First-principles data

According to DFT-r2SCAN, monoclinic ZnTa2(P2O7)3 (#14) has an average volume per atom of 13.2 Å³ per atom.

According to DFT-r2SCAN, orthorhombic PdAg (#59) has an average volume per atom of 16.0 Å³ per atom.

According to r2SCAN+U, cubic CuRuO3 (#204) has an average volume per atom of 10.1 Å³ per atom.

According to DFT-r2SCAN, tetragonal MgIr2Ga (#123) has an average volume per atom of 14.2 Å³ per atom.

At the DFT-r2SCAN level, rhombohedral Mg3Ag2In3 (#155) shows an average volume per atom of 21.2 Å³ per atom.

At the r2SCAN+rVV10 level, monoclinic La2NIBr2 (#12) shows an average volume per atom of 29.9 Å³ per atom.

According to r2SCAN+U+rVV10, triclinic InSn2VCl8 (#2) has an average volume per atom of 26.6 Å³ per atom.

At the DFT-r2SCAN level, monoclinic Sc2CrSi2 (#12) shows an average volume per atom of 17.5 Å³ per atom.

According to DFT-r2SCAN, orthorhombic Mn3Ir (#59) has an average volume per atom of 14.2 Å³ per atom.

According to DFT-r2SCAN, BaSrMgF6 (P-31c) has an average volume per atom of 17.6 Å³ per atom.

At the r2SCAN+rVV10 level, Sr2MnAlSe5 (Cmc21) shows an average volume per atom of 24.9 Å³ per atom.

At the r2SCAN+rVV10 level, hexagonal Sr2Ag2BiAs (#187) shows an average volume per atom of 27.1 Å³ per atom.